DFT (PBEsol) run on ordered Sr0.5Ca0.5SnO3 [P4/mmm] finished: calculated bandgap energy = 1.48 eV
DFT (PBEsol) run on Y2Cr2Si3 [C2/m] finished: ΔHf = -0.29 eV atom⁻¹
HSE12s run on Ti3NbSi2 [Cmcm] finished: density of states within about 0.4 eV of the Fermi energy = 0.426 states/eV per atom
PBEsol+DMFT run on Ca2Ni6SnC [R-3m], -2.4% biaxial strain in the (0001) plane finished: largest long-lived d-shell local moment in the paramagnetic state = 0.045 μB, instantaneous d-shell moment (maximum over sites) = 0.980 μB, m*/m_band = 1.297